Task: estimate the HSE06 (partly with r²SCAN force constants) + T-matrix and Boltzmann transport result for Ge on Zn's site in ZnInGaO4 [R3m] (ordered model, charge +2, no free-carrier scattering, averaged over directions) (remark: the same calculation in r2SCAN missed its lab check on dopants that give free carriers; the defect's scattering is probably a little low; the real, disordered material conducts heat much less well).
Answer: lattice thermal conductivity at 300 K (1e17 defects/cm³) 25.4 W/(m K), lattice thermal conductivity at 300 K (1e18 defects/cm³) 25.3 W/(m K), lattice thermal conductivity at 300 K (1e19 defects/cm³) 24.7 W/(m K), lattice thermal conductivity at 300 K (1e20 defects/cm³) 21.0 W/(m K) and lattice thermal conductivity at 300 K (1e21 defects/cm³) 12.7 W/(m K)

Task: estimate the r²SCAN ΔSCF result for Ge on N's site in β-Si3N4 [P63/m] (charge +1, on the N site with 3 Si at 1.73 Å, atom: Si with 3 N at 1.70 to 1.72 Å and 1 Ge at 2.19 Å, 2.2 Å from the defect) (remark: such values missed their lab check; the frozen core may make Si's shifts 10 to 20% too large).
Answer: core-level Si 2p binding-energy shift (relative to the perfect crystal) -0.28 eV, initial-state part of the Si 2p shift (relative to the perfect crystal) 0.01 eV and final-state (screening) part of the Si 2p shift (relative to the perfect crystal) -0.29 eV

Task: estimate the harmonic transition-state theory on RPBE//rev-vdW-DF2 result for the splitting of surface-bound SiH2Cl into surface-bound SiHCl and one hydrogen adatom on the molybdenum/silicon-terminated (110) face of tetragonal MoSi2.
Answer: log10 of the forward rate constant in s⁻¹ (200 °C) 10.1, log10 of the forward rate constant in s⁻¹ (300 °C) 10.6, log10 of the forward rate constant in s⁻¹ (400 °C) 11.0 and log10 of the backward rate constant in s⁻¹ (300 °C, per site at unit coverages) 8.9

Task: estimate the r²SCAN ΔSCF on r²SCAN+rVV10 geometries result for an N atom (bonded to H, C and N; donating an H bond to O) of intact adsorbed 1,2,4-triazole on amorphous Al2O3 with 7.2 OH per nm² (coverage 0.90 per nm²) (remark: not checked against measurements; one small patch, and a learned potential made the glass; the surface is metastable, as it has a lower form).
Answer: core-level N 1s binding-energy shift (relative to N bonded to H, C and N in gaseous triazole) -0.64 eV, initial-state part of the N 1s shift (relative to N bonded to H, C and N in gaseous triazole) 0.47 eV and final-state (screening) part of the N 1s shift (relative to N bonded to H, C and N in gaseous triazole) -1.11 eV

Q: What does HSE give for interstitial H in amorphous In-Zn oxide (In:Zn = 2:1) (mean over sites) (remark: a learned potential made the glass; not checked against measurements; leaves out levels buried in the valence band, so may be too shallow; some of its traps are shallow in r2SCAN, and may ionise in a larger cell)?
A: The filled Kohn-Sham defect level relative to the conduction band minimum (charge -1, as a hydroxyl beside two trapped electrons) is -0.48 eV.

Q: What does dielectric-dependent range-separated hybrid r²SCAN give for sulfur substituting for tin in a free-standing black-phosphorus-like puckered SnS monolayer (remark: the same atoms are lower as another defect; one charge is never the lowest in HSE06 (negative U); such values missed their lab check)?
A: The transition level above valence band (+1/0) is 0.61 eV, the transition level below conduction band (+1/0) is 2.47 eV, the transition level relative to the vacuum level (+1/0) is -5.06 eV, the transition level above valence band (0/-1) is 1.46 eV, the transition level below conduction band (0/-1) is 1.62 eV and the transition level relative to the vacuum level (0/-1) is -4.21 eV.

Task: estimate the PBEsol on HSE06 geometries result for the aluminum-vacancy pair (Al_Sn–V_O) in rutile stannic oxide (charge +2, spin 1/2, about Cs symmetry, nucleus: Sn with 6 O at 2.04 to 2.13 Å, 4.61 Å from the atom with the most spin, mean of 2 alike).
Answer: net spin on the atom (in its Voronoi cell) 0.000 electrons

Q: What does r²SCAN + a Boltzmann size-effect model give for Al8Mo3 [C2/m] ((110) top surface, current along [1-10], single crystal with fully diffuse surfaces) (remark: not checked against measurements; its bulk resistivity comes from a calculation that missed its lab check; it has a gap in HSE06, so may be no metal)?
A: The square-wire resistivity at 295 K (5 nm wide) is 1090 μΩ cm, the square-wire resistivity at 295 K (10 nm wide) is 682 μΩ cm and the square-wire resistivity at 295 K (20 nm wide) is 460 μΩ cm.

Q: What does HSE06-D3(BJ) on r²SCAN+rVV10 geometries give for a bilayer of α-In2Se3 (fourfold side up) on α-In2Se3 (fourfold side down) midway between AbBcA BaCcB and AbBcA CbAaC stacking (under a vertical pressure of 1 GPa, sites lettered from the bottom, anions in capitals) (remark: not checked against measurements; a layer's own planes slip at some shifts, so it may keep its form only by symmetry; sensitive to the layer spacing, which this method didn't relax)?
A: The energy (enthalpy) relative to AbBcA BaCcB stacking is 46.09 meV per unit cell.

Q: What does PBEsol (partly with r²SCAN force constants) + T-matrix and Boltzmann transport give for Se on O's site in wurtzite ZnO [P63mc] (neutral, 1e20 defects/cm³) (remark: the same calculation in r2SCAN missed its lab check)?
A: The mean phonon-defect scattering rate (1.5 THz) is 13 ns⁻¹, the mean phonon-defect scattering rate (2 THz) is 120 ns⁻¹, the mean phonon-defect scattering rate (3 THz) is 44 ns⁻¹ and the mean phonon-defect scattering rate (4 THz) is 42 ns⁻¹.

Q: What does HSE give for interstitial carbon (C_i) in arsenic selenide [No. 12] (remark: a lower state may be missing; a charge may not be stable; this method missed its lab check)?
A: The transition level above valence band (+4/+2) is 0.09 eV and the transition level below conduction band (+4/+2) is 0.93 eV.

Task: estimate the r²SCAN result for an O vacancy with added F near the interface of Al2O3 on GaN(0001) (0.8 Å into the amorphous Al2O3 from interface 1, the Ga face, (0001), of GaN against Al2O3) (remark: one site in one model; a lower structure may be missing; not checked against measurements).
Answer: binding energy (positive if bound) relative to interstitial F 5.2 Å into the amorphous Al2O3 (Fermi level at the VBM of GaN) 2.18 eV and binding energy (positive if bound) relative to interstitial F 5.2 Å into the amorphous Al2O3 (Fermi level at mid-gap of GaN) 2.18 eV

Q: What does optB88-vdW//PBE0-D3(BJ) give for the gas-phase reaction Al(C2H5)2(CH3O) → Al(C2H5)(CH3O) + C2H5 (remark: not checked against measurements)?
A: The reaction enthalpy at 298 K is 293.9 kJ/mol.

Task: estimate the r²SCAN+rVV10 result for a surface Si atom (bonded to 4 Ni and Si, and to Cl of the adsorbate; level with the adsorbate-free surface's top heavy atom; one of 3 alike) beside reacted GeCl4 (split into Cl3Ge (on Ni and Si) and Cl (on Si)) on clean NiSi(010) (Pnma setting, b the shortest axis) (surface coverage 0.89 nm⁻²) (remark: the thin slab distorts; the surface is metastable, as it has a lower form; other products may be lower).
Answer: shortest bond length Si-Ni 2.24 Å, longest bond length Si-Ni 2.39 Å, bond length Si-Si 2.49 Å and bond length Si-Cl (to the adsorbate) 2.20 Å

Q: What does ωB97M-V//ωB97X-D3(BJ) give for the gas-phase dissociative ionization e⁻ + Re(OMe) → Re⁺ + OCH3 + 2 e⁻ (remark: not checked against measurements)?
A: The thermochemical threshold energy at 0 K is 10.71 eV.

Task: estimate the harmonic transition-state theory on RPBE//rev-vdW-DF2 result for H loss from SiH2I2* to give SiHI2* and H* on Si-terminated C49-TiSi2(021) (a axis shortest, b axis longest) (remark: it probably has a faster way to split; the saddle is mainly another motion than the bond's breaking; further bonds break past the saddle).
Answer: log10 of the reaction probability per collision from the gas (300 °C) -10.1